r2SCAN+rVV10 predicts that a free-standing (010) film of 4 cation layers cut from monoclinic (P21/c) HfO2 (bare) (remark: not checked against measurements; it may have no barrier to the lower form; only metastable; the k-mesh can miss a band edge) has a bulk-referenced electron affinity (average of the two surfaces) of 3.58 eV.